crystal & system & functional & result \\
\hline
wurtzite-structure GaN with 33.3% of its cation sites occupied by Y & (0001)-oriented film at -2% biaxial strain, single Ga₃₂Y₁₆N₄₈ special quasirandom structure, lowest unconstrained polarization-switching path found for 48 formula units & r2SCAN+rVV10 & VTS per cation 26.89 Å^3; axial ratio c/a of the saddle-point configuration 1.682; theoretical VBM–CBM gap (at the transition state) 2.31 eV \\
rock-salt Zn₀.₆₇Mg₀.₃₃O with 8.33% Y substitution and 4.17% compensating cation vacancies (both per cation site) & σ = 0, single SQS configuration, Zn₂₆Mg₁₆Y₄O₄₈ & r2SCAN+rVV10 & V/N_cation 19.81 Å^3 \\